Simulation summary

osmium in P6_3/mmc, hexagonal, substitutional Ag (Ag_Os), 1 in 36 | RPBE | density of electronic states g(E) within roughly 0.4 eV on either side of the Fermi level: 0.615 states/eV per atom
CuAlSnO4 in Imma, orthorhombic | r2SCAN+D3(BJ) | highest spin magnetic moment among all atomic sites: 0.072 μ_B
molybdenum(IV) oxide in Fd-3m, cubic, (001)-oriented surface, 8.1 Å film | LDA+U | IP: 4.69 eV
palladium diarsenide in Pa-3, cubic, (001)-oriented surface, 12.2 Å film | PBEsol | workfunction: 5.02 eV
zinc metasilicate in R32, rhombohedral | revPBE+D3 | formation energy: -2.08 eV/atom; vs observed: ZnSiO3 (phase not stated): formation enthalpy -1260 kJ/mol (298 K)
In6N5P in P3m1, Sn substituting for In (site 2 of 6), 1 in 24 | PBEsol | cell parameter a: 3.620 Å | c lattice constant: 17.86 Å | average distance from the dopant site to its 4 nearest neighbors: 2.122 Å | change in average atomic volume: 0.204 %
Ga4PAsSb2 in P1, neutral Ga-on-Sb antisite (site 1 of 2), 32-atom cell | r2SCAN | average outward movement of the atoms coordinating the defect site: -0.163 Å | maximum displacement of a host atom from its unrelaxed position: 0.208 Å
Cu2SO5 in C2/m, monoclinic | LDA (remark: doubtful: it includes the strain energy of another functional's geometry) | formation energy: -1.08 eV/atom; vs observed: formation enthalpy -223.8 kcal/mol (single crystal, 298 K)
ordered Hf0.5Zr0.5NiAl in P-62m, hexagonal, neutral Ni-site vacancy (V_Ni) (site 3 of 3), 36-atom cell, from the pure elements | MACE-MPA-0 (machine-learned potential) | E_f: 1.75 eV
TaNbCN in R3m, rhombohedral, neutral N-site vacancy (V_N), 28-atom cell | LDA | average outward movement of the atoms coordinating the defect site: -0.001 Å | maximum displacement of a host atom from its unrelaxed position: 0.059 Å
D024 HfPt3 | r2SCAN | cell parameter a: 5.667 Å | c lattice constant: 9.257 Å; vs observed: a = 5.636, c = 9.208 Å (DO24)
Ti2FeCoO6 in R3, rhombohedral | MACE-MPA-0 (machine-learned potential) | cell volume per atom: 10.9 Å³/atom
MnZn in Pm-3m, cubic | LDA | net spin moment: 1.47 μB per atom
HfSnO4 in Cmmm, orthorhombic, (100)-oriented surface, 13.4 Å film | PBE | specific surface energy: 0.91 J/m^2
Si4C3Ge in P6_3mc, hexagonal, neutral Si-on-C antisite defect (Si_C), 32-atom cell, from the pure elements | PBE+D3(BJ) (remark: doubtful: it includes the strain energy of another functional's geometry) | E_f: 1.61 eV
NbSSe, Br-on-Se substitution (Br_Se) in a sheet, 8.33% Br | RPBE | density of electronic states g(E) within roughly 0.4 eV on either side of the Fermi level: 0.608 states/eV per atom
CaPbS2 in R-3m, rhombohedral, (11-20)-oriented surface, 4.1 Å film | PBEsol | mean nearest-neighbour (NN) spacing: 2.655 Å | slab thickness d between the centres of the outermost atoms: 1.873 Å | minimum nearest-neighbour distance: 2.649 Å
TaNbO5 in Pmc21 | HSEsol | calculated width of the largest electronic gap close to EF: 4.030 eV | calculated electronic gap between occupied and empty levels: 4.030 eV
TaW2MoN4 in P3m1, trigonal, (11-20)-oriented surface, 7.2 Å film | WC | density of electronic states g(E) within roughly 0.2 eV on either side of the Fermi level: 0.588 states/eV per atom
dibismuth tritelluride in R-3m, rhombohedral, two-dimensional structure, 3 layers | LDA | EA: 4.72 eV; vs observed: Bi2Te3 (R-3m): electron affinity 5.2 eV
orthorhombic chromium monoboride, (001)-oriented surface, 4.4 Å film | WC (remark: doubtful: it includes the strain energy of another functional's geometry) | specific surface energy: 4.39 J/m^2
Y2ScAlN4 in I4/mmm | PBE | cell volume per atom: 12.7 Å³/atom
hexagonal zinc monosulfide, (11-20)-oriented surface, 5.7 Å film | HSE06@PBE | EA: 3.05 eV; vs observed: ZnS (zincblende, F-43m): electron affinity 3.9 eV
WMoS4 in Pmmn, sheet, 1 layer | HSE06@PBE | IP: 5.99 eV